Calculated properties

Crystal	Case	Theory	Remark	Result
fluorinated anatase TiO2(101), with 5.2 terminal F and 5.2 bridging F per nm²	etch step *TiF + HF(g) → *TiF-F + H (on 1 O), where F is shared with Ti (HF splitting its H-F bond), at a site with one Ti that starts bonded to O at 1.86, O at 1.93, O at 1.93, O at 1.96, O at 2.00 and F at 1.98 Å, 1.16 nm² cell	r2SCAN+rVV10	the product has a lower form	out-of-plane dipole change per cell with the reaction products still adsorbed (relative to the surface before reaction, positive outwards) 0.07 e Å
bare monoclinic HfO2(-111)	reaction MeOH → OMe* + H* (dissociative adsorption), 1.31 nm² cell	r2SCAN+rVV10	-	Δμ (outward, per cell), adsorbed products minus pre-step surface 0.03 e Å
fluorinated bixbyite Y2O3(111), with 9.3 F per nm²	etch step *YF2 + HF(g) → *YF2-F + H (on 1 O) (HF splitting its H-F bond), at a site with one Y that starts bonded to O at 2.20, O at 2.22, O at 2.28, O at 2.33, F at 2.29 and F at 2.38 Å, 1.94 nm² cell	r2SCAN+rVV10	the surface has many forms, and lower ones may exist	out-of-plane dipole change per cell with the reaction products still adsorbed (relative to the surface before reaction, positive outwards) -0.35 e Å
hydroxylated α-Al2O3(0001), with 15.3 bridging OH per nm²	reaction O-H* + (O)2SiCl2* → (O)3SiCl* + HCl (later ligand exchange; following O-H* + SiCl4 → O-SiCl3* + HCl and then O-H* + O-SiCl3* → (O)2SiCl2* + HCl; the grafted Si is bonded to two O of the surface), 1.37 nm² cell	r2SCAN+rVV10	-	change in outward dipole moment per cell from the pre-reaction to the post-reaction surface (any gaseous product removed) 0.24 e Å
dehydroxylated α-quartz SiO2(0001) with siloxane bridges	etch step (*O)SiF3 + H2O(g) → *OH + SiF3(OH)(g) (H2O breaking the last Si-O back bond; once the site has reacted with 3 HF), 1.44 nm² cell	r2SCAN+rVV10	-	outward dipole moment of the cell at the TS relative to the unreacted surface -0.03 e Å; change in outward dipole moment per cell after the reaction step and removal of any gaseous product, relative to the surface before the step 0.16 e Å
bare GaAs(110)	etch step *GaCl + Cl2(g) → *GaCl-Cl + Cl (on 1 As), where Cl is shared with Ga (Cl2 splitting its Cl-Cl bond; once the site has reacted with 1 Cl2), 1.35 nm² cell	r2SCAN+rVV10	-	out-of-plane dipole change per cell with the reaction products still adsorbed (relative to the surface before reaction, positive outwards) -0.02 e Å
otherwise clean GaP(001)-2×4 with mixed dimers	reaction C2H5* + H* → C2H6(g) (recombinative desorption) at the two atoms of one dimer (Ga-C2H5 and P-H), 2.36 nm² cell	r2SCAN+rVV10	the surface rearranged as it relaxed	outward dipole moment of the cell at the transition state relative to the unreacted surface 0.05 e Å; change in outward dipole moment per cell from the pre-reaction to the post-reaction surface (any gaseous product removed) -0.13 e Å
iodine-passivated Ge(100)-2×1 surface with one iodine atom on each dimer atom	etch step (*Ge)2(*GeI)GeI + HCl(g) → (*Ge)2GeICl + *GeHI (HCl breaking the Ge-Ge dimer bond), 1.28 nm² cell	r2SCAN+rVV10	-	outward dipole moment of the cell at the TS relative to the unreacted surface -0.08 e Å; TS Hirshfeld charge (reacting Cl atom) -0.21 e; TS Hirshfeld charge (reacting H atom) -0.04 e; out-of-plane dipole change per cell with the reaction products still adsorbed (relative to the surface before reaction, positive outwards) -0.03 e Å